Compound  Space group  System  Method  Result
Ag2InGaTe2Se2  C2  neutral Te vacancy  r2SCAN+rVV10  change in total cell magnetization due to one vacancy 0.00 μB
zinc blende MgSe  -  -  r2SCAN+rVV10  rigidity modulus 17 GPa; E 46 GPa
IrSbSc  Pnma, no. 62  -  r2SCAN meta-GGA  cell volume per atom 19.4 Å3/atom
Cd₄Hg₇MoS₄Te₈  P1, no. 1  -  r2SCAN+rVV10  heat of formation -0.23 eV atom⁻¹
Hg₂S₃Zn (100) surface  Cmc2₁, no. 36  -  HSE06, as a correction to r2SCAN+rVV10  HSE06 ionisation potential (IP) 6.26 eV; HSE06 electron affinity 4.97 eV
Ba₃O₇Ti₂ (010) surface  Fmm2, no. 42  -  r2SCAN meta-GGA  IP 3.38 eV
Ge₆Ru₇Zr₄  Im3̄m, no. 229  -  r2SCAN meta-GGA  cell volume per atom 15.8 Å3/atom
ordered Ga₀.₂₅Al₁.₇₅O₃  R3̄, no. 148  Mg substitutional on Ga (Mg_Ga)  the study of a defect (r2SCAN, against HSE06's band edges, with one trapped carrier's self-interaction removed)  ΔHf of the defect at EF = E_VBM + Eg/2 in its most favorable growth limit -0.24 eV
O₆SnTi₂  P4₂/mnm, no. 136  -  DD-RSH-CAM with spin-orbit coupling  calculated lowest direct band-to-band transition energy minus band gap in DD-RSH-CAM 0.00 eV
Cd₂S₃Zn  Imm2, no. 44  -  r2SCAN meta-GGA  ρ_calc 4.60 g/cc; E_hull (compound itself excluded from the hull) 12 meV atom⁻¹; atomization energy per atom 2.92 eV atom⁻¹
MoO₄Sr₂ (100) surface  Cmce, no. 64  -  r2SCAN+U  γ_surf 1.04 J/m²
rock salt SbSc (100) surface  -  -  r2SCAN meta-GGA  E_vac − EF 4.28 eV
MnCu4In  P63mc  (10-13) surface  r2SCAN meta-GGA  γ_surf 1.51 J/m²
In2V2O7  C2/m  -  r2SCANh  magnetic moment 0.18 Bohr magnetons per atom
Al₃Sb₃Zr₁₀  P6̄2m, no. 189  -  r2SCAN+rVV10  heat of formation -0.66 eV atom⁻¹
RhTaTe₄  Pmn2₁, no. 31  -  r2SCAN+D4  cell volume per atom 26.9 Å3/atom